compound; space group; case; observed; functional; remark; result
ZrTe5; Cmcm, no. 63; hole carriers; -; r2SCAN + SOC; The undoped crystal's own electrons and holes change the coefficient by 10 μV/K or more up to 10¹⁹ per cm³ at 300 K, up to 10²⁰ at 600 K and up to 10²⁰ at 900 K, and the second set's often at heavier doping and lower temperature too. Those values, of which some even have their sign reversed, hang on the gap, and on giving electrons and holes the same relaxation time. r2SCAN usually makes a gap too narrow. HSE06 gives these bands a gap of 0.07 eV; "maximum power factor divided by relaxation time at 300 K with a Seebeck coefficient magnitude of at least 100 μV/K 11 ×10¹⁰ W/(m K² s); maximum power factor divided by relaxation time at 900 K with a Seebeck coefficient magnitude of at least 100 μV/K 49 ×10¹⁰ W/(m K² s)"
MnCaSi; P4/nmm, no. 129; 2p core orbital of silicon, reference: silicon, in space group 227; -; r2SCAN; -; "core-electron binding energy (CEBE) measured from the VB top 98.03 eV; ΔBE -0.76 eV; core-level shift excluding final-state screening -0.43 eV; final-state contribution to the core-level shift -0.34 eV"
Zr2La2O7; C2/m, no. 12; at 300 K; Zr2La2O7 (pyrochlore, Fd-3m): thermal conductivity 1.55 W/(m K) (approximate, at elevated temperature up to about 800 C); r2SCAN; -; "lattice thermal conductivity κL 5.0 W/mK; lattice contribution to thermal conductivity in the isotopically pure limit 5.0 W/mK; lattice thermal conductivity at a grain size of 100 nm 3.5 W/mK; lattice contribution to the thermal diffusivity 2.7 mm²/s; constant-volume heat capacity 1.84 MJ/(m³ K); heat-capacity-weighted anharmonic linewidth-to-frequency ratio in percent 2.9"
CuSeO4·H2O; P-1, no. 2; -; -; r2SCAN; -; E_f -0.83 eV atom⁻¹
InSe3; P1, no. 1; -; -; r2SCAN+rVV10 and r2SCAN; -; "maximum longitudinal piezoelectric coefficient e33* 0.59 C/m2; maximum thickness-mode electromechanical coupling coefficient k_t² 9.8 %; largest thickness-shear coupling k² 10.7 %; maximum clamped-film piezoelectric constant e31,f 0.64 C/m2; maximum energy harvesting figure of merit 4.2 GPa"
MgSeO3·2H2O; P2_1/c, no. 14; hole carriers; -; HSE06 + SOC; The holes are so heavy that they may hop rather than move in bands, which the calculation assumes; "thermopower at 900 K for a doping level of 1e+18 cm⁻³ 825 uV/K; thermopower at 900 K for a doping level of 1e+19 cm⁻³ 627 uV/K; thermopower at 900 K for a doping level of 1e+20 cm⁻³ 428 uV/K; thermopower at 900 K for a doping level of 1e+21 cm⁻³ 230 uV/K"
ZnSiAsP; Cc; at 300 K; -; r2SCAN; -; "intragrain lattice thermal conductivity along a for a grain size of 100 nm 7.1 W/mK; single-grain lattice thermal conductivity κl (b axis, 100 nm grain) 6.4 W/mK; intragrain lattice thermal conductivity along c for a grain size of 100 nm 6.9 W/mK"
Nb4Ni4Si7; I4/mmm; -; -; r2SCAN; without LO-TO splitting; maximum zone-center phonon frequency (no LO-TO splitting) 466 cm⁻¹
Ga3AlSb4; P-43m; -; -; r2SCAN+rVV10; -; "root-mean-square displacement of Ga along one axis at 298 K 0.107 Å; root-mean-square displacement of Al along one axis at 298 K 0.105 Å; root-mean-square displacement of Sb along one axis at 298 K 0.098 Å"
BiIrP; P2_1/c, no. 14; -; -; r2SCAN + SOC; The undoped crystal's own electrons and holes change the coefficient by 10 μV/K or more up to 10¹⁸ per cm³ at 300 K, up to 10¹⁹ at 600 K and up to 10²⁰ at 900 K, and the second set's often at heavier doping and lower temperature too. Those values, of which some even have their sign reversed, hang on the gap, and on giving electrons and holes the same relaxation time. r2SCAN usually makes a gap too narrow. HSE06 gives these bands a gap of 0.44 eV; "undoped thermopower at 300 K with ∇T along the direction of best electrical conduction 196 uV/K; undoped thermopower at 600 K with ∇T along the direction of best electrical conduction 130 uV/K; undoped thermopower at 900 K with ∇T along the direction of best electrical conduction 94 uV/K; S (undoped, second-best conducting axis, 300 K) -105 uV/K; S (undoped, second-best conducting axis, 600 K) -107 uV/K; S (undoped, second-best conducting axis, 900 K) -115 uV/K"
Li3SbO4; P2/c, no. 13; electrons in the conduction band; -; HSE06 + SOC; -; "thermopower at 600 K for a doping level of 1e+18 cm⁻³ -511 uV/K; thermopower at 600 K for a doping level of 1e+19 cm⁻³ -315 uV/K; thermopower at 600 K for a doping level of 1e+20 cm⁻³ -138 uV/K"
MgSr2As2; Cmc2_1, no. 36; at 600 K; -; r2SCAN+rVV10; -; "intragrain lattice thermal conductivity along a for a grain size of 100 nm 1.4 W/mK; single-grain lattice thermal conductivity κl (b axis, 100 nm grain) 0.79 W/mK; intragrain lattice thermal conductivity along c for a grain size of 100 nm 1.1 W/mK"
Dy3WO9B; P6_3, no. 173; -; -; r2SCAN; -; "u_rms,∥c(Dy, 298 K) 0.065 Å; r.m.s. amplitude of thermal vibration of Dy transverse to the c-axis at T = 298 K 0.067 Å; u_rms,∥c(W, 298 K) 0.055 Å; r.m.s. amplitude of thermal vibration of W transverse to the c-axis at T = 298 K 0.058 Å; u_rms,∥c(B, 298 K) 0.073 Å; r.m.s. amplitude of thermal vibration of B transverse to the c-axis at T = 298 K 0.070 Å"
Zn2NBr; Pna21; electrons; -; HSE06 + SOC; -; "thermopower at 600 K for a doping level of 1e+18 cm⁻³ -400 uV/K; thermopower at 600 K for a doping level of 1e+19 cm⁻³ -210 uV/K; thermopower at 600 K for a doping level of 1e+20 cm⁻³ -69 uV/K"
PtMn3S8; R-3m, no. 166; at 600 K; -; r2SCAN+rVV10; -; "lattice thermal conductivity κL 11 W/mK; lattice contribution to thermal conductivity in the isotopically pure limit 11 W/mK; lattice thermal conductivity at a grain size of 100 nm 6.8 W/mK; lattice contribution to the thermal diffusivity 5.3 mm²/s; constant-volume heat capacity 2.12 MJ/(m³ K); heat-capacity-weighted anharmonic linewidth-to-frequency ratio in percent 0.86"
VGaO4; Cmcm, no. 63; -; -; r2SCAN; -; "phonon cutoff frequency 1032 cm⁻¹; highest LO phonon frequency at Γ 1032 cm⁻¹; phonon band center 418 cm⁻¹; Debye temperature from the first moment of the phonon density of states 802 K; maximum phonon gap 101 cm⁻¹; energy of zero-point lattice vibrations 77.7 meV atom⁻¹"
Ca3InP3; Pnma; -; -; r2SCAN; -; "r.m.s. amplitude of vibration of phosphorus parallel to the a axis at 298 K 0.093 Å; square root of the b-axis mean-square displacement of P at 298 K 0.088 Å; u_rms,∥c(P, 298 K) 0.103 Å"
TiVO3; R3c; -; -; r2SCAN+U; -; "titanium phonon band centre 289 cm⁻¹; vanadium phonon band centre 268 cm⁻¹; oxygen phonon band centre 435 cm⁻¹"
Cs3Mg2Cl7; I4/mmm; -; -; r2SCAN and r2SCAN+rVV10; -; static dielectric constant κ 6.5
ErAsTe; Pnma, no. 62; -; -; r2SCAN; without LO-TO splitting; maximum zone-center phonon frequency (no LO-TO splitting) 228 cm⁻¹
Mn4Y8Ba5O21; I4/m, no. 87; -; -; r2SCAN+U; -; isochoric specific heat capacity (298 K) 0.410 J/g·K
Ca4SeS3; P2/c, no. 13; at 300 K; -; r2SCAN; -; "size of cubic forces relative to harmonic forces in per cent for classical thermal motion 17; 100 × τ_4ph⁻¹/τ_total⁻¹ for heat-carrying modes 8"
SnGe3; P-4m2; at 600 K; -; r2SCAN; "metallic, and in good metals electrons carry most of the heat; the lattice part leaves out scattering by electrons, so may be too high"; "lattice thermal conductivity κL 14 W/mK; lattice contribution to thermal conductivity in the isotopically pure limit 15 W/mK; lattice thermal conductivity at a grain size of 100 nm 6.7 W/mK; lattice contribution to the thermal diffusivity 8.8 mm²/s; constant-volume heat capacity 1.58 MJ/(m³ K); heat-capacity-weighted anharmonic linewidth-to-frequency ratio in percent 1.2"
α-VTeO4; -; -; -; r2SCAN+U+rVV10 and HSE06; -; static dielectric constant κ 11.8